| Compound | Symmetry | Functional | Field gradient Vzz (Te) [×10²¹ V/m²] | Field gradient's asymmetry (Te) |
|---|---|---|---|---|
| AgAu2GaTe4 | I-42m | r2SCAN+rVV10 | -16.9 | 0.44 |